Q: What does vdW-DF-cx give for LaLiBi2 (space group P4/nmm) (remark: doubtful: it includes the strain energy of another functional's geometry)?
A: The energy of formation is -0.79 eV/atom.